First-principles data

Q: What does LDA (VWN) give for the (11-20) surface of θ-tantalum nitride (10.2 Å film) (remark: doubtful: it includes the strain energy of another functional's geometry)?
A: The γ_surf is 3.58 J/m^2.